DFT results

With r2SCAN, we obtain for a (21-31)-oriented hexagonal Sc3Pt2In3 surface in P-62m, no. 189 a surface energy of 1.36 J/m².
With HSE06, we obtain for tetragonal Ca2La2In2N in I4/mmm, no. 139 a density of 4.74 g/cm³ and an energy above competing phases of 190 meV/atom.
Calculations on 3R-AgNiO2 in R-3m, no. 166 with r²SCAN+DMFT at 600 K, paramagnetic, with an assumed rate for phonons yield a resistivity at 600 K by DMFT of 178 μΩ cm.
Calculations on MgMn2Sb2 in P-3m1 with HSE06 yield a calculated least direct gap of 1.31 eV and a calculated band gap with spin-orbit coupling of 0.98 eV.
With r2SCAN, we obtain for cubic Ho3Ni6In2 in Im-3m, no. 229 (remark: 4f moments left out) a magnetic moment of 0.00 μB per atom.
With r²SCAN+rVV10, we obtain for LiSn2Se3 in Immm a formation energy of -0.69 eV per atom.
With r²SCAN+U, we obtain for orthorhombic Ba2MgTiO5 in Ima2, no. 46 (remark: without LO-TO splitting) a highest zone-center phonon of 754 cm⁻¹.
Calculations on trigonal Zn2Mn2Nb2O9 in P-3c1, no. 165 with HSE06 (remark: without scattering by spins) yield a lattice thermal conductivity along a at 300 K by the Boltzmann equation in HSE06 of 2.00 W/(m K), a lattice thermal conductivity along b at 300 K by the Boltzmann equation in HSE06 of 2.00 W/(m K), a lattice thermal conductivity along c at 300 K by the Boltzmann equation in HSE06 of 2.34 W/(m K), a mean lattice thermal conductivity with one isotope of each element at 300 K by the Boltzmann equation in HSE06 of 2.14 W/(m K) and a lattice thermal conductivity in its best direction at 300 K by the Boltzmann equation in HSE06 of 2.34 W/(m K).
With Eliashberg theory (on r²SCAN's linear response, with PBEsol's spin-orbit correction), we obtain for tetragonal NaPt4Cd8 in I4/mmm, no. 139 a product of λ and the phonons' mean square energy in r2SCAN, with any correction for spin-orbit coupling of 41 meV² and a logarithmic mean energy of the phonons that couple of 7.0 meV.
Calculations on monoclinic KNdMnWO6 in P21, no. 4 with r²SCAN+U yield a density of 6.66 g/cm³ and an energy above competing phases of -20 meV/atom.
With r²SCAN, from the optical spectrum, we obtain for tetragonal Y4Bi3Te in I4/mmm, no. 139 a plasma energy of the free electrons of 3.36 eV.
Calculations on orthorhombic Mg(OH)F in Pnma, no. 62 with r²SCAN's bands fitted to HSE06's (with spin-orbit coupling) yield a band gap of the bands used, in HSE06 with spin-orbit coupling of 6.84 eV.
Calculations on tetragonal BaCdBi2 in I4/mmm, no. 139 with r²SCAN+rVV10 yield a density of 8.29 g/cm³, an energy above competing phases of -16 meV/atom, a cohesive energy of 2.83 eV/atom and a states at Fermi level of 0.16 per eV per atom. Measurements on it find a density of 8.27 g/cm³ (SrZnBi2 type, single crystal, X-ray density, X-ray diffraction).
Calculations on AgBi2Se3Cl in C2/m (temperature: 900, bands: hse06, carriers: electrons, doping: 19) with phonons at Γ and the response to a field (r²SCAN+rVV10) yield a static permittivity, as AMSET was given it of 46.0 and a polar phonon's effective energy of 18 meV.
With r2SCAN, we obtain for tetragonal HfZrSb in I4/mmm, no. 139 a magnetic moment of 0.00 μB per atom.
With Boltzmann equation in r²SCAN+U, we obtain for GdMoO4Cl in C2/m (remark: without scattering by spins) a ratio of the best direction's lattice thermal conductivity to the worst's at 300 K by the Boltzmann equation in r2SCAN+U of 1.31, a lattice thermal conductivity in its worst direction at 300 K by the Boltzmann equation in r2SCAN+U of 1.72 W/(m K) and a mean lattice thermal conductivity in r2SCAN+U at 300 K of 1.90 W/(m K).